rev-vdW-DF2 predicts that SiIOC(CH<sub>3</sub>)(CHC(CH<sub>3</sub>)(O))/IrSi(011) (Si-terminated, cell axes b < a < c) has a minimum adsorbate–surface O–Si distance of 1.69 Å, a minimum adsorbate–surface C–Si distance of 1.97 Å, a minimum adsorbate–surface Si–Ir distance of 2.32 Å, a minimum adsorbate–surface I–Si distance of 2.97 Å, a longest C-C bond length in the adsorbate of 1.52 Å and a longest carbon-oxygen bond length in the adsorbate of 1.46 Å. rev-vdW-DF2 gives H2O adsorbed on Si-terminated tetragonal MoSi2(112) precovered with 7.3 O per nm² (1.24 nm² cell) (remark: the surface itself rearranges; the layer rearranges into a lower form than its reference; the layer has a lower arrangement that the search missed; may include a further rebuilding of the surface) a minimum adsorbate–surface O–Si distance of 1.91 Å and a longest oxygen-hydrogen bond length in the adsorbate of 1.06 Å. vdW-DF2 predicts that EtOH adsorbed on bare NiSi(010), in the setting Pnma, whose b is the shortest axis (adsorbed without dissociation, 0.89/nm²) (remark: the thin slab distorts; the surface is metastable, as it has a lower form) has a shortest O-Si bond length between adsorbate and surface of 1.96 Å. rev-vdW-DF2 predicts that atomic O adsorbate on the NiSi<sub>2</sub>(111) surface with Si termination has a minimum adsorbate–surface O–Si distance of 1.55 Å. rev-vdW-DF2 predicts that Hacac adsorbed on Si-terminated MnP-type RhSi(011) (axes b < a < c) (Hacac: acetylacetone (enol)) has a minimum adsorbate–surface O–Si distance of 1.71 Å, a minimum adsorbate–surface C–Si distance of 1.97 Å, a longest C-C bond length in the adsorbate of 1.52 Å and a longest carbon-oxygen bond length in the adsorbate of 1.43 Å. rev-vdW-DF2 gives SiCl3OC(CH3)(CHC(CH3)(O)) adsorbed on Ru/Si-terminated CsCl-type RuSi(110) (remark: a lower, chelated state may have been missed) a minimum adsorbate–surface O–Si distance of 1.75 Å, a minimum adsorbate–surface C–Ru distance of 2.20 Å, a longest C-C bond length in the adsorbate of 1.53 Å, a longest carbon-oxygen bond length in the adsorbate of 1.47 Å, an O–Si bond distance in the adsorbate of 1.62 Å and a longest silicon-chlorine bond length in the adsorbate of 2.05 Å. r²SCAN+rVV10 predicts that SiMe3(OH) adsorbed on bare CoSi2(111), ending in a Si-Co-Si trilayer (coverage 0.91 per nm², intact) has a shortest O-Si bond length between adsorbate and surface of 1.87 Å, a largest change in Si–O bond distance upon adsorption of 0.089 Å, a largest change in O–H bond distance upon adsorption of 0.022 Å and a largest change in Si–C bond distance upon adsorption of -0.019 Å. r²SCAN+rVV10 predicts that OH adsorbed on bare Si(100), with buckled dimers (p(2×2)) (coverage 0.85 per nm², intact) has a shortest O-Si bond length between adsorbate and surface of 1.65 Å and a largest change in O–H bond distance upon adsorption of -0.011 Å. r²SCAN+rVV10 predicts that atomic O adsorbed on amorphous SiO2 with 2.1 OSiMe3 and 2.1 OH per nm² (adsorbate loading of 0.69 per nm²) (remark: distant slab atoms move, so it may depend on the cell's size; one small patch, and a learned potential made the glass; the surface is metastable, as it has a lower form; at best metastable, as a reacted form is lower in r2SCAN+rVV10; a bond of the surface opens) has a shortest O-Si bond length between adsorbate and surface of 1.68 Å and a min d(O–O) (adsorbate–substrate) of 1.48 Å. r²SCAN+rVV10 gives OH adsorbed on amorphous Si2N2O with 1.7 NH2, 3.4 OH and 3.4 NH per nm² (coverage 0.85 per nm², intact) (remark: one small patch, and a learned potential made the glass; the surface is metastable, as it has a lower form; a bond of the surface opens) a shortest O-Si bond length between adsorbate and surface of 1.63 Å, a shortest H···acceptor distance in an O-H···O hydrogen bond from the adsorbate of 1.96 Å and a largest change in O–H bond distance upon adsorption of -0.004 Å. r²SCAN+rVV10 gives atomic O adsorbed on 4H-SiC(0001), with one H on each top Si atom (coverage 1.02 per nm²) (remark: at best metastable, as a reacted form is lower in r2SCAN+rVV10; a bond of the surface opens) a shortest O-Si bond length between adsorbate and surface of 1.61 Å and a shortest O-C bond length between adsorbate and surface of 1.48 Å.